Simulation summary

[HSE06 hybrid DFT] ordered K1.5Na0.5Se in P-4m2, No. 115: D_calc = 2.337 g cm⁻³, avg. NN distance r_NN = 3.235 Å, lattice parameter a = 5.312 Å, length of lattice vector c = 7.507 Å, ⟨d⟩ from the Se site to its 8 NNs = 3.253 Å
[DFT (PBEsol)] Ga5AlN2P4 in P3m1, No. 156: min. optical phonon freq. at Γ (imag. as negative) = 49.32 cm^-1
[MACE-MPA-0 (machine-learned potential)] palladium platinum boride (Pd7PtB4) in Cm, No. 8: E_form = -0.28 eV/atom
[DFT (PBEsol)] Mg3Rh4Al intermetallic in P4/mmm, No. 123: volume = 14.2 Å³ per atom
[PET-OMat-S+D3(BJ) (machine-learned potential)] Ba3PtO4 in I4/mmm, -1% biaxial strain in the (001) plane: strain energy = 3.489 meV/atom, ⟨σ_∥⟩ (tension positive) = -3.100 GPa
[r2SCAN meta-GGA] AlBN2 in P-4m2, No. 115, external pressure of 2 GPa: dilatation ΔV/V = -0.706 %
[r2SCAN meta-GGA] TiAl3-type Pd3In, [110] axis strained by +2.25%, remaining dimensions unchanged: avg. NN distance r_NN = 2.808 Å, shortest In–neighbor distance in the first coordination shell = 2.808 Å, longest In–X distance (X = first-shell neighbor) = 2.981 Å
[rVV10] SnTeH2 in R-3m, No. 166: volume = 17.7 Å³ per atom
[AM05] strontium platinum arsenide (SrPtAs) in P63/mmc, No. 194: density of states within about 0.2 eV of the Fermi energy = 0.639 states/eV per atom
[DFT (PBEsol)] SrPbTi2SnO8 in Cm, No. 8: min. optical phonon freq. at Γ (imag. as negative) = 60.64 cm^-1, ⟨ε_∞⟩ = 5.087, n_∞ (orientational average) = 2.256
[HSE06 hybrid DFT] Mg2Os2P in P4/mbm: E_form = -0.24 eV/atom
[HISS] CoIrNi4Cu2 in I4/mmm (remark: doubtful: it relaxed to a cell whose proportions differ from the given one's by over 8%): volume = 12.5 Å³ per atom